DFT results

We ran r²SCAN+SOC on Cu4 Nb1 Pt1 (F4̄3m, cubic) (+1.6% isotropic strain within the (110) plane) and found that its average volume per atom is 13 Å3/atom.

We ran DFT-PBEsol on stannite Cu₂CdSnS₄ (at 3 gigapascals) and found that its average volume per atom is 20 Å3/atom.